compound  space group  functional  remark  highest zone-center phonon frequency [cm⁻¹]
Ag2Pt3Zn  P4/mmm  DFT-LDA  without LO-TO splitting  242